r2SCAN meta-GGA run on hexagonal NaAlPH (space group P6₃mc, No. 186) finished: atomic volume = 17.3 Å³/atom